Pt on Ru's site in amorphous Ru50Ta50, mean over sites; r²SCAN (remark: this method missed its lab check; a learned potential made the glass; only 2 sites gave a value; sites were chosen for an easy hop of the host's atom); activation energy offset from ruthenium self-diffusion by vacancy hopping (migration energy difference minus vacancy binding energy): -0.08 eV
Pd on Ru's site in amorphous Ru80P20, mean over sites; r²SCAN (remark: this method missed its lab check; a learned potential made the glass; sites were chosen for an easy hop of the host's atom); activation energy offset from ruthenium self-diffusion by vacancy hopping (migration energy difference minus vacancy binding energy): -0.45 eV
Sb at an Ru site in a-Ru50Ti50, averaged over sites; PBEsol on r2SCAN geometries (remark: the same calculation in r2SCAN missed its lab check; a learned potential made the glass; some hops end in hardly any well; sites were chosen for an easy hop of the host's atom); activation energy offset from ruthenium self-diffusion by vacancy hopping (migration energy difference minus vacancy binding energy): -0.67 eV
Pt on Ru's site in amorphous Ru80P20, mean over sites; r²SCAN (remark: this method missed its lab check; a learned potential made the glass; sites were chosen for an easy hop of the host's atom); activation energy offset from ruthenium self-diffusion by vacancy hopping (migration energy difference minus vacancy binding energy): -0.22 eV